Simulation summary

CaZn3O4 (space group Pm-3m); GGA-PBEsol; volume 10.7 Å³ per atom
MgBi2Te4 (space group R-3m); r2SCAN+D3(BJ); volume 32.4 Å³ per atom
ZrSnTe (space group P4/nmm); MS0; volume 24.0 Å³ per atom
Sr2Zn3Ge (space group Pmm2); AM05; volume 24.5 Å³ per atom